First-principles data

triclinic SrCo2P2O8 (space group P-1) by r2SCAN+U -> ratio of bulk to shear moduli (K/G) 2.32, speed of sound (longitudinal) 5.22 km/s, sound velocity v_T (shear mode) 2.73 km/s, average acoustic velocity 3.05 km/s, θ_Debye 380 K, minimum lattice thermal conductivity 1.0 W m-1 K-1
monoclinic ScMgCa2Se4 (space group P2/m) by DFT-r2SCAN -> nearest-neighbour bond length d(Mg–Se) 2.76 Å, nearest-neighbour bond length d(Sc–Se) 2.77 Å, nearest-neighbour bond length d(Ca–Se) 2.91 Å
trigonal InCdBiCl6 (space group P-31c) by r2SCAN+rVV10 -> In-site V_zz -0.138 ×10²¹ V/m², EFG asymmetry (In) 0.00, size of the In NMR quadrupolar coupling C_Q 2.57 MHz, highest ν_NQR(In) 0.428 MHz, Cl-site V_zz -8.78 ×10²¹ V/m², EFG asymmetry (Cl) 0.50
Ni3Ge (space group I4/mmm) by DFT-r2SCAN -> nearest-neighbour bond length d(Ni–Ge) 2.48 Å, distance between nearest nickel atoms 2.48 Å
tetragonal AuPt2Sr5 (space group I4/mcm) by DFT-r2SCAN -> dip position in the reflection spectrum 560 nm, R_min at the reflectivity dip 51 %
C8H13NO7 (space group P-1) by r2SCAN+rVV10 -> formation energy per atom -0.61 eV per atom
monoclinic Rb3NpO4(OH)2·H2O (space group P21/c) by r2SCAN shifted to the HSE06 gap+SOC -> E_onset (direct absorption, α = 1/μm) 3.85 eV, calculated onset–gap separation (E_onset − E_gap) 0.47 eV, E_onset (direct absorption, α = 10/μm) 4.82 eV, direct optical absorption coefficient α at λ = 589 nm 0.00 per μm, limiting efficiency of a 0.5-micrometre-thick solar cell based on the direct absorption spectrum 0.3 %
monoclinic InSb2Se (space group Cm) by r2SCAN+rVV10 -> second-order elastic constant C11 54.2 GPa, second-order elastic constant C12 32.9 GPa, second-order elastic constant C13 25.3 GPa, second-order elastic constant C22 73.1 GPa, second-order elastic constant C23 16.1 GPa, second-order elastic constant C33 62.3 GPa
trigonal VPuLiF6 (space group P-31c) by r2SCAN+U shifted to the HSE06 gap -> long-wavelength limit of the optical refractive index n_∞ 1.61, electronic contribution to the dielectric constant 2.59, real part of the complex refractive index at 589 nm 1.70, Δn (long-wavelength limit) 0.067, birefringence at a wavelength of 589 nm 0.137, E_onset (direct absorption, α = 1/μm) 2.69 eV
tetragonal In3CuY (space group I4mm) by DFT-r2SCAN -> modulus of rigidity 36.5 GPa, elastic modulus (E) 94.0 GPa, transverse contraction ratio 0.29, ρ 7.30 g/cm3, bulk modulus under hydrostatic loading 73.6 GPa, Ranganathan–Ostoja-Starzewski anisotropy index 0.02
monoclinic NaICl3 (space group C2/m) by r2SCAN+rVV10 -> valence-band hole effective mass at an angle of 12° to c 6.4 mₑ, hole effective mass along [010] 8.4 mₑ, valence-band hole effective mass at an angle of 12° to the reciprocal axis a* 8.5 mₑ
monoclinic NpTb2Cs2Se6 (space group C2/m) by r2SCAN+rVV10 -> volume 34.6 Å^3/atom
trigonal Rb2TeO3 (space group P-3) by DFT-r2SCAN -> splitting of the top two valence bands 0.09 eV
MgTa2O6 (space group Pbcn) by r2SCAN shifted to the HSE06 gap -> E_onset (direct absorption, α = 1/μm) 5.95 eV, calculated onset–gap separation (E_onset − E_gap) 0.16 eV, E_onset (direct absorption, α = 10/μm) 6.08 eV, direct optical absorption coefficient α at λ = 589 nm 0.00 per μm, limiting efficiency of a 0.5-micrometre-thick solar cell based on the direct absorption spectrum 0.0 %
NaCa2Al4(CO3)4(OH)8Cl (space group P4/nmm) by r2SCAN+rVV10 -> B_0 78 GPa
AgHfGe2O7 (space group C2) by DFT-r2SCAN -> average Bader volume per Ag atom 16.5 Å^3, average Bader volume per Hf atom 10.1 Å^3, average Bader volume per Ge atom 7.6 Å^3, average Bader volume per O atom 14.8 Å^3
monoclinic BiZr3Te (space group P21/m) by r2SCAN+rVV10 -> nearest-neighbour bond length d(Zr–Te) 2.96 Å, nearest-neighbour bond length d(Zr–Bi) 2.99 Å
tetragonal GaIr2CaAs (space group P4/nmm) by DFT-r2SCAN -> ħω_p (intraband, unscreened) 4.39 eV, minimum unscreened plasma energy over polarizations 4.20 eV, energy of the lowest plasmon mode 18.31 eV, solar absorptivity of the opaque material 44 %, T_lum (film thickness 10 nm) 29 %, energy width ΔE of the hyperbolic window 0.00 eV
rhombohedral SnNi2Ba (space group R-3m) by DFT-r2SCAN -> volume 23.2 Å^3/atom
rhombohedral VNp3K4Te8 (space group R-3m), 237Np Mössbauer spectrum by r2SCAN+rVV10 -> Np isomer shift relative to NpAl2 17 mm/s
monoclinic Co2O3H3Cl (space group C2/m) by r2SCAN+U -> ratio of bulk to shear moduli (K/G) 2.36, speed of sound (longitudinal) 5.21 km/s, sound velocity v_T (shear mode) 2.71 km/s, average acoustic velocity 3.03 km/s, θ_Debye 407 K, minimum lattice thermal conductivity 1.2 W m-1 K-1
tetragonal Ga2InTlBr8 (space group I-4m2) by r2SCAN+rVV10 -> splitting of the top two valence bands 0.67 eV
orthorhombic GaCu6Ge (space group Pmm2) by DFT-r2SCAN -> L* 75, a* coordinate in CIELAB color space 16, CIE 1976 b* coordinate -7, chroma C* 17
tetragonal RuCoLa2Si2 (space group P-4m2) by DFT-r2SCAN -> volume 20.7 Å^3/atom